Our DFT code (r2SCAN) predicts that GaAs grown at 770 °C with anion share 0.5, incorporating 40% GaP and 10^16.87 beryllium atoms per cm³ (remark: an upper limit) has a log10 of the compensating charge density in cm⁻³ of 12.
HSE06, with the vacuum from r2SCAN+rVV10 predicts that the (11-20) surface of ScAlCO in P3m1 has a HSE06 ionisation potential (IP) of 4.55 eV and a depth of the HSE06 conduction band minimum below the vacuum level of 2.47 eV.
DFT (PBE) gives Al1 Re2 in I4/mmm a calculated density of 15.29 g/cm3, an energy relative to the most stable decomposition products of -49 meV/atom, a cohesion energy of 6.62 eV per atom and a density of states at the Fermi energy of 0.48 per eV per atom.
DFT (PBEsol) gives Ac1 Be1 Si1 in I41md a volume per atom of 21.5 A^3/atom.
VASP (PBEsol with hybrid band edges) predicts that germanium containing 10^19.45 gallium atoms per cm³ and grown at 700 °C has a log10 of the hole concentration in cm⁻³ of 19.45, an acceptor ionisation energy of 0.00817 eV, a log₁₀ of the solubility C_sol in cm⁻³ of 20.49 and a supersaturation Δμ of -0.546 eV.
HSE06 hybrid DFT gives CaIn2S4 in P-3m1 a calculated lowest direct bandgap of 1.58 eV. As measured, CaIn2S4 (Fd-3m) has a band gap of 1.98 eV.
r2SCAN meta-GGA predicts that AcAuZn in P63/mmc has a volume per atom of 25.4 A^3/atom.
r2SCAN meta-GGA gives Os1 Tc1 Zr2 in Fm-3m a volume per atom of 17.5 A^3/atom.
r2SCAN (on a learned potential's structures, which DFT didn't relax again where its forces were small, with any size correction from that potential's own relaxations) gives As1 Na3 S4 in P-421c (ion: Na, by: vacancy, directions: 1) a sodium vacancy migration energy of 0.02 eV.
DFT (PBE) predicts that a (0001)-oriented La1 Os1 Tc3 Th1 surface in P-3m1 (terminated at a different atomic plane) has a specific surface energy of 1.40 J/m².
r2SCAN+rVV10 predicts that half-Heusler LuNiBi has a volume per atom of 21.1 A^3/atom.
r2SCAN+rVV10 gives As2 Ge1 Pb1 Pd4 in Imm2 a volume per atom of 17.9 A^3/atom.
r2SCAN meta-GGA predicts that Ba1 Lu1 Pt2 in Pmn21 has a net spin moment of 0.00 Bohr magnetons per atom.
Our DFT code (PBE) predicts that +0.4% strained Ir(111) has a d-band center ε_d of -2.37 eV, a lowest energy of exchange with the subsurface layer of 0.00 eV, an upward shift of OH from the scaling line of 0.04 eV, an oxygen reduction reaction (ORR) overpotential of 1.13 V and a HER overpotential η_HER of 0.36 V.
r2SCAN+rVV10 gives Bi1 Ti2 in I4/mmm a volume per atom of 20.3 A^3/atom.
DFT (PBE) gives a (210)-oriented Ce1 Os3 surface in Pm-3m a specific surface energy of 0.92 J/m².